Simulation summary

| Crystal | Space group | Case | Functional | Remark | Result |
|---|---|---|---|---|---|
| Br4 Nb1 O1 Tl1 | C2, No. 5 | under an applied pressure of 2 GPa | r2SCAN | - | theoretical smallest valence-to-conduction band gap at the same k-point 1.429 eV |
| Mg1 Se4 Sn2 Zn1 | P4̄2m, No. 111 | - | r2SCAN | without LO-TO splitting | highest-frequency Γ mode without LO–TO splitting 251 cm-1 |
| ScHfRuFe | F-43m | - | r2SCAN | - | crystal density 9.989 g/cm^3; nearest-neighbor distance averaged over all atoms 2.738 Å; lattice constant a 6.324 Å; ⟨d⟩ from the Hf site to its 8 NNs 2.738 Å |
| Ba1 S1 Sr1 Te1 | R3m, No. 160 | - | optB88-vdW | - | E_form -2.2 eV/atom |